Formula & Space group & Case & Method & Remark & Result \\
\hline
mercury thiogallate (HgGa$_2$S$_4$) & Ama2 & (001) plane strained biaxially by +2.4%, remaining dimensions unchanged & r²SCAN & doubtful & E$_{strain}$ 6.442 meV atom⁻¹ \\
Al$_3$As$_2$Sb & P3m1 & +1.5% axial strain in the [1-100] direction & SevenNet-l3i5 (machine-learned potential) & - & E$_{strain}$ 1.288 meV atom⁻¹; uniaxial tensile stress (negative in compression) 1.069 GPa \\